Computed values

Compound	Symmetry	System	Functional	Remark	Result	experimental value
CuInSTe	Cc, monoclinic	-	r2SCAN	-	ΔE_f -0.5 eV per atom	-
GeLaRu2Si	I4mm, tetragonal	-	r2SCAN+SOC	-	D(E) averaged from about 0.4 eV below to about 0.4 eV above E_F 0.446 states/eV per atom	-
Ni5Si2	Cccm, orthorhombic	neutral vacant silicon site (VSi), 28-site supercell, μ_Si at the Si-rich limit	SCAN+rVV10	doubtful: it includes the strain energy of another functional's geometry	formation energy 3.5 eV	-
CeLi3Sb2 (10-10) surface	P-3m1, trigonal	film thickness 3.9 Å	r2SCAN	-	magnetization M 0.2 Bohr magnetons per atom	-
Sr2Au	I4/mcm	Zn substituting for Au, 1 in 8	BEEF-vdW	-	D(E) averaged from about 0.4 eV below to about 0.4 eV above E_F 0.822 states/eV per atom	-
Hf2Se4TaTe2	P3m1, trigonal	neutral vacant tantalum site (VTa), periodic cell with 36 atoms	HSE06+D3(BJ)	-	D(E) averaged from about 0.4 eV below to about 0.4 eV above E_F 0.199 states/eV per atom	-
Hf2RuAl3	P63/mmc	(10-10) surface, 9.0 Å film	vdW-DF-cx	-	vacuum work function 3.5 eV	-
Sn3Ge2Se10	P-1	neutral Se vacancy (site 4 of 5), 30-atom cell	r2SCAN+D3(BJ)	-	mean outward relaxation of the nearest neighbours around the defect 0.193 Å; largest atomic shift in the host crystal 0.296 Å	-
Al2MoTi3 (10-10) surface	P-3m1, trigonal	film thickness 11.6 Å	HSE06	-	vacuum work function 4.0 eV	-
CoNi2Si6	C2/m, monoclinic	-	r2SCAN	-	minimum interatomic distance 2.296 Å	-
Ir4MgSn3Sr2	P-4m2, tetragonal	-	MACE-MPA-0 (machine-learned potential)	-	ΔE_f -0.5 eV per atom	-
Ba2Cl2O2Zn	C2/m, monoclinic	-	HSE06	-	a-axis length 11.66 Å; unit-cell parameter b 4.170 Å; c 7.895 Å	-
Cd5Zn3Se6Te2	R3m	Cu substituting for Zn (site 1 of 3), 1 in 9	r2SCAN+D3(BJ)-ATM	doubtful: the moment doesn't fit the electron count, so bands are partly filled on this k-mesh	calculated largest E_g near the Fermi energy 0.346 eV; calculated highest occupied to lowest unoccupied eigenvalue gap 0.000 eV	-
O4SiZn2 phase II	-	magnesium replacing zinc (MgZn), 1/8 substitution	PET-OMat-S (machine-learned potential)	-	substitutional energy -2.7 eV	-
AsPtSb (100) surface	P2_1/c, monoclinic	film thickness 12.5 Å	r2SCAN+SOC	doubtful: it includes the strain energy of another functional's geometry	E_surf 0.9 J/m²	-
Al3Pt2Rh	-	(110)-oriented film, thickness of about 8 Å, with substitution of the outermost Al by Ti	r2SCAN	-	vacuum work function 4.4 eV	-
Ga2O4SSb2Se	I4mm, tetragonal	-	HSE06	-	m_e* 0.32 m_e	-
monoclinic O3W	P2_1/c, monoclinic	-	r2SCAN	-	ΔE_f -2.3 eV per atom	formation enthalpy -2.184 eV/atom (monoclinic, 298 K)
YHf5N6	C2/m	neutral N interstitial, 36-atom cell, from the pure elements	r2SCAN	doubtful	formation energy 2.1 eV	-
GeNi5Si	P4/mmm, tetragonal	-	HSE06	-	D(E) averaged from about 0.4 eV below to about 0.4 eV above E_F 0.194 states/eV per atom	-
PtSe2TaTe2	P-3m1, trigonal	bismuth replacing selenium (BiSe), 1/8 substitution	BEEF-vdW	-	D(E) averaged from about 0.4 eV below to about 0.4 eV above E_F 0.471 states/eV per atom	-
BCo6GeSi	P-6, hexagonal	-	SevenNet-0 (machine-learned potential)	doubtful: it relaxed to a cell whose proportions differ from the given one's by over 8%	volume per atom 11 Å^3/atom	-
Ti4TaRu	C2/m	-	r2SCAN+SOC	-	D(E) averaged from about 0.2 eV below to about 0.2 eV above E_F 1.077 states/eV per atom	-
CoHfInIr	F-43m, cubic	-	PBEsol	-	a-axis length 6.332 Å; crystal density 14.25 g/cm³; mean nearest-neighbour distance 2.742 Å; minimum interatomic distance 2.742 Å	-